La2PdI2 (R-3m, rhombohedral) / r2SCAN+rVV10 / total magnetic moment per atom 0.00 μ_B/atom
Rb8Na16Sb8Se31S (Cm) / HSEsol / total magnetic moment per atom 0.00 μ_B/atom
InCrO3 (R-3, rhombohedral) / r²SCAN / total magnetic moment per atom 0.00 μ_B/atom
Na15Ba12RhAs16 (P1) / r2SCAN+rVV10 (remark: the magnetic order is undecided) / total magnetic moment per atom 0.00 μ_B/atom
Ni5Zn2Si (Cmmm) / r²SCAN / total magnetic moment per atom 0.00 μ_B/atom
Hf2ZnB2 (Cmmm, orthorhombic) / r²SCAN / total magnetic moment per atom 0.00 μ_B/atom
Bi2In4Se9 (P2_1/m, monoclinic) / HSE06+D3 / total magnetic moment per atom 0.00 μ_B/atom
Hf27Zr26RuN54 (P-1, triclinic) / r²SCAN / total magnetic moment per atom 0.00 μ_B/atom
CaPd5 (P6/mmm) / r²SCAN / total magnetic moment per atom 0.00 μ_B/atom
Sr2GaRuO6 (C2/m, monoclinic) / r²SCAN / total magnetic moment per atom 0.00 μ_B/atom
Cu3Mn3Te8 (R-3m, rhombohedral) / r²SCAN / total magnetic moment per atom 0.73 μ_B/atom
La4TiN5 (I4, tetragonal) / r²SCAN / total magnetic moment per atom 0.00 μ_B/atom
NaGaGe2O6 (C2/c) / r2SCAN+rVV10 / total magnetic moment per atom 0.00 μ_B/atom
V20GaSi4C7 (Cmm2, orthorhombic) / r²SCAN / total magnetic moment per atom 0.00 μ_B/atom
olivine-type NaSmGeO4 / r²SCAN (remark: 4f moments left out) / total magnetic moment per atom 0.00 μ_B/atom
Ag12HgS6 (R-3, rhombohedral) / r2SCAN+rVV10 / total magnetic moment per atom 0.00 μ_B/atom
CaV4O10 (Pmm2, orthorhombic) / r2SCAN+U / total magnetic moment per atom 0.00 μ_B/atom
CrOs3 (P6_3/mmc, hexagonal) / r²SCAN / total magnetic moment per atom 0.00 μ_B/atom
Al2Ge2O7 (C2/c, monoclinic) / r2SCAN+rVV10 / total magnetic moment per atom 0.00 μ_B/atom
In16BiAs15 (I-43m, cubic) / HSEsol / total magnetic moment per atom 0.00 μ_B/atom
Al31Ge16BiTe16 (P2, monoclinic) / HSEsol / total magnetic moment per atom 0.00 μ_B/atom
MgAl2O4 spinel (Fd-3m, cubic) / r2SCAN+U+rVV10 / total magnetic moment per atom 0.00 μ_B/atom
Cr5B6 (Cmmm, orthorhombic) / r²SCAN / total magnetic moment per atom 0.00 μ_B/atom
Dy5Co2Ru (I4/mcm, tetragonal) / r²SCAN (remark: 4f moments left out; the magnetic order is undecided) / total magnetic moment per atom 0.09 μ_B/atom